We ran rVV10 on Ba2CdZnO2S2 (P3m1) and found that its C33 is 75.77 GPa, its C44 is 26.23 GPa, its Poisson's ratio (Voigt–Reuss–Hill average) is 0.326, its longitudinal sound speed in the polycrystalline material is 4.209 km s⁻¹, its transverse sound velocity vt of the polycrystalline aggregate is 2.141 km s⁻¹ and its θD from elastic constants is 250.6 K.